First-principles data

crystal & space group & functional & remark & ΔE_mix vs. I-42m Ag2CdGeS4 and I-42m Ag2CdGeSe4 [meV per atom] \\
\hline
Ag2CdGeSeS3 & Cm & HSE06 & doubtful: it includes the strain energy of another functional's geometry & 2.791 \\